Computed values

## Ru(101̄0) surface (space group P6₃/mmc), 16.4 Å slab, relaxed in the 1×1 cell, cut between atomic planes 1.56 Å apart, for the outermost Ru atom
r2SCAN meta-GGA results
remark: r2SCAN probably overstates the clean faces' magnetism
z − z_bulk (z along the outward surface normal): -0.10 Å
displacement parallel to the surface from the ideal bulk site: 0.00 Å
Bader charge: -0.05 e
shortest Ru-Ru interatomic distance: 2.601 Å
atomic moment μat: 0.41 μ_B

## amorphous SiO2 with 2.1 OSiMe3 and 2.1 OH per nm², C atom (in CH2O2; bonded to H and 2 O, and to C of the surface) of reacted HCOOH (turned into C2H5O2 (with CH3 from the slab, on Si)), coverage 0.69 per nm²
r2SCAN on r2SCAN+rVV10 geometries results
remark: one small patch, and a learned potential made the glass; the surface is metastable, as it has a lower form; other products may be lower
C Bader charge (ground state): 1.08 e
net Bader charge of the core-ionized carbon atom, core-hole charge included: -0.07 e
gain in QTAIM electron population of the adsorbate due to the core hole (exaggerates the charge transfer): 0.68

## interstitial O in amorphous In-Ga-Zn oxide (In:Ga:Zn = 2:1:2), at a site where it rests at charge 0 as a peroxide ion, with O bonded to Ga at 2.05 Å, In at 2.24 Å, and O bonded to Ga at 1.91 Å, In at 2.21 Å, Fermi level at the conduction band minimum, against ½O2
HSE06 hybrid DFT results
remark: a learned potential made the glass; not checked against measurements, and a related check on crystals missed; a single hole may be bound too weakly; one site in one model
defect formation energy, q = -1: 0.58 eV

## Ta(NMe2)5 adsorbed on hydroxylated monoclinic HfO2(-111), with 2.3 terminal OH and 2.3 bridging OH per nm², coverage 0.76 per nm², intact
RPBE-D3//r2SCAN+rVV10 results
remark: not checked against measurements; at best metastable, as a reacted form is lower in r2SCAN+rVV10
adsorption energy, negative when adsorption is favourable: -1.23 eV

## SiC (polytype 3C, space group F-43m, dopant Sn, Si-site dopant occupancy 3.12%, concentration 1.5×10²¹ cm⁻³), periodic array of neutral dopants, at the undoped r2SCAN lattice, no spin-orbit coupling
r2SCAN meta-GGA results
remark: not checked against measurements
CB group velocity divided by that of the pristine host, corrected for supercell folding and taken at the level one electron per impurity atom would reach: 0.99
spectral weight of the unfolded conduction band at the level corresponding to one electron per dopant: 97 %
relative Sn weight in conduction-band states at the one-electron-per-dopant filling level: 3.2 %
projected weight of the undoped conduction band on the atom to be replaced, at the level one electron per dopant would reach: 2.3 %

## MoOF₂* → MoF₂* + O* on Mo(321)
harmonic transition-state theory on rev-vdW-DF2 results
remark: this method missed its lab check on barriers
log10 k_fwd (s⁻¹) at 200 °C: 7.2
log10 k_fwd (s⁻¹) at 300 °C: 8.2
log10 k_fwd (s⁻¹) at 400 °C: 8.9
log10 kb (s⁻¹ per site, unit coverages) at 300 °C: 6.2

## pristine Si(100) in the p(2×2) buckled-dimer reconstruction after an uptake of 5.1 HCl nm⁻², recoil ejection of SiHCl from the surface, kick along the outward normal to the group SiHCl as a whole, which has 2 Si-Si bonds to the surface and whose Si lies 1.93 Å below the highest atom, 1.18 nm² cell at 0 K
RPBE on r2SCAN geometries results
remark: the same calculation in r2SCAN missed its lab check on differences between elements' cohesive energies
single-point removal energy of neutral SiHCl with no geometry optimization: 3.49 eV

## beta-Si3N4 (space group P63/m), Si on N's site, charge +1, C3 symmetry
PBEsol at r2SCAN's lattice results
silicon–nitrogen bond distance in the defect center: 1.933 Å

## amorphous TiO2 with 4.1 OH per nm², reaction Ru(dmbd)(CO)3 → Ru(dmbd)(CO)2* + CO (Ru(dmbd)(CO)3 = tricarbonyl(2,3-dimethylbutadiene)ruthenium), 1.46 nm² cell
HSE06-D3(BJ)//r2SCAN+rVV10 results
remark: not checked against measurements; one patch of a glass that a learned potential made
reaction energy from the separated reactants to the adsorbed products: 0.15 eV
reaction energy between isolated reactants and isolated products: 0.45 eV
byproduct desorption energy, E_des: 0.30 eV

## unimolecular decomposition HfCl₃(NH₂)⁻ → Cl + HfCl₂(NH₂)⁻ in vacuum
ωB97M-V//ωB97X-D3(BJ) results
remark: not checked against measurements
dissociation energy at 0 K: 5.02 eV

## gaseous RuCl(NH2), name: amidochlororuthenium
PBE0-D3(BJ)//ωB97X-D3(BJ) results
remark: not checked against measurements; not a one-electron transition, so may not be a spectrum's first strong band
vertical detachment energy (VDE) of the anion: 1.80 eV

## gaseous Ni(CO)3(OH2)
PBE0-D3(BJ) results
magnitude of the dipole moment: 3.81 D
E(HOMO): -6.81 eV
theoretical frontier orbital energy gap: 4.93 eV
zero-point vibrational energy (ZPVE): 126.4 kJ mol⁻¹
molar entropy under standard conditions of pressure, 298 K: 432 J/(mol K)
harmonic wavenumber of the most intense infrared absorption: 2106 cm-1